First-principles data

Calculations on AgNbMoO6 (silver niobium molybdenum oxide) (P21, no. 4) with r2SCAN yield an atomic volume of 12.8 Å³ per atom.

Calculations on F6Hg3O2Sb (R-3m, no. 166) with r²SCAN+rVV10 yield an optical transmission window width above the lowest-energy plasmon of 2.25 eV, a width of the photon-energy interval showing hyperbolic behaviour of 0.73 eV, a chroma in the L*a*b* color space of 14, a L* value of 22, an a* of 8 and a b* value of -11.

Calculations on LiAu3Te2 (lithium gold telluride) (R-3m, no. 166) with r²SCAN+rVV10 yield an atomic volume of 28.0 Å³ per atom.

Calculations on the La-Mg-Pd-Pt compound LaMg4Pd2Pt2 (I4/mmm, no. 139) with PBEsol yield a total magnetic moment per atom of 0.00 μ_B/atom.

Calculations on the Th-Pd compound ThPd2 (I4/mmm, no. 139) with PBE yield a ρ of 11.61 g cm⁻³, a formation energy with respect to competing phases of 7 meV atom⁻¹, a cohesive energy Ec of 5.46 eV atom⁻¹ and a total DOS at the Fermi energy of 0.41 per eV per atom.

Calculations on HfH (hafnium hydride) (P-3m1, no. 164) with r2SCAN yield a heat of formation of -0.34 eV atom⁻¹.

With r2SCAN, we obtain for NaLiH2 (sodium lithium hydride) (R-3m, no. 166) an atomic volume of 11.0 Å³ per atom.

Calculations on BaAc2PtO5 (barium actinium platinum oxide) (Pnma, no. 62) with r2SCAN yield a total magnetic moment per atom of 0.00 μ_B/atom.

With PBEsol, Reuss's bound at 300 K, we obtain for the Pa-Pt-Sn compound PaPtSn (F-43m, no. 216) a PBEsol Reuss bulk modulus KR at 300 K of 129.1 GPa.

With r2SCAN, we obtain for CsGaSe2 (cesium gallium selenide) (C2/c, no. 15) an effective mass of electrons of 0.82 m_0.

With r²SCAN+rVV10, we obtain for BLi3N2 (C2/m, no. 12) a static εr of 26.4.

With r²SCAN+rVV10, we obtain for BiBr3 (bismuth bromide) (R-3c, no. 167) a ρ of 5.59 g cm⁻³, a formation energy with respect to competing phases of 29 meV atom⁻¹ and a cohesive energy Ec of 2.53 eV atom⁻¹. Measurements on BiBr3 (P21/c) find a density of 5720 kg/m³ (298 K) and a cohesive energy of 1.96 eV per atom (heats of formation).

With r²SCAN+rVV10, we obtain for KLiZnO2 (potassium lithium zinc oxide) (I-4m2, no. 119) a heat of formation of -1.72 eV atom⁻¹.

Calculations on Cs2OsO4 (cesium osmium oxide) (Pnma, no. 62) with r2SCAN yield a heat of formation of -1.54 eV atom⁻¹.

Calculations on YCBr (C2/m) (wavelength: 633, thickness: 10) with PBEsol yield a lowest of the three principal plasma energies of 0.34 eV, an Ep,mid/Ep,max of the three principal plasma energies of 0.78, an optical transmission window width above the lowest-energy plasmon of 0.08 eV, a reflectance (633 nm) of 35 %, a −ε1/ε2 at 633 nm of 0.00 and a L* value of 58.

Calculations on Hf6Sn2B (hafnium tin boride) (P-62m, no. 189) with r2SCAN yield an atomic volume of 19.8 Å³ per atom.

With r²SCAN+D4, we obtain for IScSe (Pmmn, no. 59) (remark: without LO-TO splitting) a top zone-centre optical mode of 267 cm-1.

With r2SCAN, we obtain for SrBr2 (Pmn21) a largest squared coupling factor of the longitudinal thickness mode of 1.2 %, a maximum longitudinal piezoelectric strain coefficient of 4.6 pC/N, a largest e33 over all crystal orientations of 0.19 C/m², a maximum effective transverse piezoelectric coefficient e31,f of 0.17 C/m², a highest longitudinal piezoelectric g constant of 72.5 mV m/N and a maximum piezoelectric energy-harvesting FOM (e31,f)²/(ε_0ε_r) of 0.4 GPa.

Calculations on the Mg-Pd-Ag compound Mg2PdAg (Fm-3m, no. 225) with PBEsol yield a ρ of 6.59 g cm⁻³ and a total DOS at the Fermi energy of 0.33 per eV per atom.

With r2SCAN, we obtain for H3OY2 (P-4m2, no. 115) a heat of formation of -1.56 eV atom⁻¹.

With phonons alone in PBEsol, at 300 K, we obtain for the Li-Mg-Ga compound LiMg2Ga (Fm-3m, no. 225) a 300 K mean free path of conduction electrons of 8.8 nm.

With DD-r²SCANH with spin-orbit coupling, we obtain for RbNaTe (rubidium sodium telluride) (Pnma, no. 62) a calculated energy band gap of 3.84 eV.

Calculations on sulvanite-type Cu3Se4Ta (P-43m, no. 215) (temperature: 300, bands: hse06, doping: 19) with Boltzmann transport at a constant relaxation time (r²SCAN's bands fitted to HSE06's, with spin-orbit coupling) yield an n-type Seebeck coefficient S (10¹⁹ cm⁻³, 300 K, CRTA) of -429 μV K⁻¹, a conductivity mass of electrons (n = 10¹⁹ cm⁻³, T = 300 K) of 1.24 m_0, an electron Fermi-surface complexity factor (carrier density 10¹⁹ cm⁻³, T = 300 K) of 3.4, a doping-optimized n-type power factor at 300 K for a 10 fs scattering time of 15.5 μW/(cm K²), an n-type PF_max (best axis, 300 K, τ = 10 fs) of 15.5 μW/(cm K²) and an n-type PF_best/PF_worst at 300 K and the optimal doping for the best axis of 1.0.

Calculations on monoclinic Ga2S3 (Cc) with r²SCAN, of the electrons alone yield a refractive index anisotropy (Δn) of 0.052 and an optical refractive index of 2.361. In the lab, it shows a size of the birefringence of 0.0239 (β, monoclinic, single crystal).